Calculated properties

At the GGA-PBEsol level, B substituting for Si (site 5 of 6) in SiGe (P3m1) (4.17% B) shows a theoretical largest energy gap near the Fermi level of 0.345 eV and a theoretical highest occupied to lowest unoccupied eigenvalue gap of 0.000 eV. Measurements on Si0.5Ge0.5 (alloy, amorphous) find an optical gap of 1.45 eV (film, hydrogenated a-Si,Ge:H, about 50 at.% Ge, glow discharge, Tauc plot).